Computed values

| compound | space group | system | functional | remark | defect formation energy [eV] |
|---|---|---|---|---|---|
| MgPt6Pd | Fm-3m | neutral Pd-on-Mg antisite, 32-atom cell, from the pure elements | SG4 | doubtful: it includes the strain energy of another functional's geometry | 2.39 |
| CrF$_{6}$Rb$_{2}$ | No. 225 | $\mathrm{V_{F}}^{0}$ defect, 36-atom cell, from the pure elements | GGA-PBEsol | - | 3.15 |
| LaBi2AlO6 | R3 | neutral Bi vacancy (site 1 of 2), 30-atom cell, from the pure elements | r2SCAN+rVV10 | - | 5.03 |
| Hf$_{4}$SSe$_{3}$Te$_{4}$ | No. 6 | $\mathrm{V_{Hf}}^{0}$ defect (site 2 of 4), 24-atom cell, from the pure elements | r2SCAN+D3(BJ) | doubtful: it includes the strain energy of another functional's geometry | 5.30 |
| Al$_{6}$As$_{5}$P | No. 8 | $\mathrm{V_{Al}}^{0}$ defect (site 3 of 4), 36-atom cell, from the pure elements | DFT-LDA | doubtful: it includes the strain energy of another functional's geometry | 4.59 |
| Au6Cu2Ga | C2/m | neutral Cu vacancy, 36-atom cell, from the pure elements | PET-MAD-S 1.6 (machine-learned potential) | - | 0.25 |
| LaPt$_{8}$Sr$_{3}$ | No. 8 | $\mathrm{La_{Sr}}^{0}$ defect (next to 1 La, 12 Pt and 3 Sr), 36-atom cell, from the pure elements | HSE | doubtful: it includes the strain energy of another functional's geometry | -0.85 |
| S$_{3}$Se$_{5}$TaW$_{3}$ | No. 6 | $\mathrm{Se_{S}}^{0}$ defect (site 1 of 3), 24-atom cell, from the pure elements | PET-OMat-S (machine-learned potential) | doubtful: it includes the strain energy of another functional's geometry | 0.48 |